DFT results

With DFT-r2SCAN, we obtain for Fe4Co2SiGe (Pmn2_1) (2/2 superlattice) a mean distance from Si to its 8 nearest neighbours of 2.423 Å.